1. β-Si3N4(0001) with 6.0 surface NH2 and 6.0 surface NH species per square nanometre, reaction N-AlMe2* + NH3 + NH3 → N-AlMe(NH2)* + CH4 + NH3 (co-reactant's ligand exchange; following N-H* + AlMe3 → N-AlMe2* + CH4; the grafted Al is bonded to one N and two NH2 of the surface), cell cross-section 1.50 nm² parallel to the surface: ωB97M-V//r2SCAN+rVV10 (remark: not checked against measurements; other bonds change too) net reaction energy including product desorption, from separated reactants to separated products -0.43 eV, reaction energy to the adsorbed product state, referenced to the separated reactants, before desorption -0.97 eV, energy required to desorb both gaseous products 0.54 eV